| Compound | Symmetry | Functional | Result |
|---|---|---|---|
| Zn<sub>3</sub>(BO<sub>3</sub>)<sub>2</sub> | C2/c | DFT (r2SCAN) | ρ<sub>calc</sub> 4.25 g cm⁻³; crystal binding energy relative to isolated atoms 5.15 eV atom⁻¹ |
| LiTi<sub>2</sub>Ir<sub>4</sub> | P4/mmm | DFT (r2SCAN) | ρ<sub>calc</sub> 13.93 g cm⁻³; crystal binding energy relative to isolated atoms 6.18 eV atom⁻¹; electronic density of states at the Fermi level N(E<sub>F</sub>) 0.513 per eV per atom |
| Sr<sub>3</sub>(BO<sub>3</sub>)<sub>2</sub> | R-3c | DFT (r2SCAN) | ρ<sub>calc</sub> 4.26 g cm⁻³; formation energy ΔE<sub>cp</sub> relative to the most competing phases -80 meV per atom; crystal binding energy relative to isolated atoms 6.26 eV atom⁻¹ |
| Th2Si | I4/mcm | DFT (r2SCAN) | ρ<sub>calc</sub> 9.99 g cm⁻³; crystal binding energy relative to isolated atoms 6.07 eV atom⁻¹; electronic density of states at the Fermi level N(E<sub>F</sub>) 0.583 per eV per atom |
| clinopyroxene NaInGe<sub>2</sub>O<sub>6</sub> | - | DFT (r2SCAN) | ρ<sub>calc</sub> 5.01 g cm⁻³; formation energy ΔE<sub>cp</sub> relative to the most competing phases -18 meV per atom; crystal binding energy relative to isolated atoms 4.74 eV atom⁻¹ |
| Mg2BiI | P-3m1 | r2SCAN+rVV10 | ρ<sub>calc</sub> 5.18 g cm⁻³; formation energy ΔE<sub>cp</sub> relative to the most competing phases 49 meV per atom; crystal binding energy relative to isolated atoms 2.51 eV atom⁻¹ |
| LiCaN | Pnma | DFT (r2SCAN) | ρ<sub>calc</sub> 2.39 g cm⁻³; formation energy ΔE<sub>cp</sub> relative to the most competing phases -37 meV per atom; crystal binding energy relative to isolated atoms 3.59 eV atom⁻¹ |
| Y<sub>3</sub>CSb | Pm-3m | DFT (r2SCAN) | ρ<sub>calc</sub> 5.76 g cm⁻³; formation energy ΔE<sub>cp</sub> relative to the most competing phases 51 meV per atom; crystal binding energy relative to isolated atoms 5.28 eV atom⁻¹; electronic density of states at the Fermi level N(E<sub>F</sub>) 0.55 per eV per atom |
| BaMn<sub>2</sub>Sb<sub>2</sub> | I4/mmm | DFT (r2SCAN) | ρ<sub>calc</sub> 5.79 g cm⁻³; formation energy ΔE<sub>cp</sub> relative to the most competing phases -98 meV per atom; crystal binding energy relative to isolated atoms 3.47 eV atom⁻¹ |
| RaBa<sub>3</sub>N | Cmcm | DFT (r2SCAN) | ρ<sub>calc</sub> 3.98 g cm⁻³; formation energy ΔE<sub>cp</sub> relative to the most competing phases 58 meV per atom; crystal binding energy relative to isolated atoms 2.78 eV atom⁻¹; electronic density of states at the Fermi level N(E<sub>F</sub>) 1.12 per eV per atom |
| LiLaO<sub>2</sub> | P4/mmm | r2SCAN+U | ρ<sub>calc</sub> 5.73 g cm⁻³; formation energy ΔE<sub>cp</sub> relative to the most competing phases 136 meV per atom |
| PbPtI<sub>6</sub> | C2/c | r2SCAN+rVV10 | ρ<sub>calc</sub> 6.43 g cm⁻³; formation energy ΔE<sub>cp</sub> relative to the most competing phases 18 meV per atom; crystal binding energy relative to isolated atoms 2.60 eV atom⁻¹ |
| ordered Na<sub>0.5</sub>Li<sub>2.5</sub>Sn | R-3m | DFT (r2SCAN) | ρ<sub>calc</sub> 3.21 g cm⁻³; formation energy ΔE<sub>cp</sub> relative to the most competing phases 26 meV per atom; crystal binding energy relative to isolated atoms 2.31 eV atom⁻¹; electronic density of states at the Fermi level N(E<sub>F</sub>) 0.37 per eV per atom |
| Cs<sub>2</sub>NaYCl<sub>6</sub> | Fm-3m | r2SCAN+rVV10 | ρ<sub>calc</sub> 3.25 g cm⁻³; formation energy ΔE<sub>cp</sub> relative to the most competing phases -30 meV per atom; crystal binding energy relative to isolated atoms 4.03 eV atom⁻¹ |
| SrNiF<sub>6</sub> | R-3 | r2SCAN+U | ρ<sub>calc</sub> 4.55 g cm⁻³; formation energy ΔE<sub>cp</sub> relative to the most competing phases -96 meV per atom |
| FrLaO<sub>2</sub> | R-3m | DFT (r2SCAN) | ρ<sub>calc</sub> 7.46 g cm⁻³; formation energy ΔE<sub>cp</sub> relative to the most competing phases -29 meV per atom |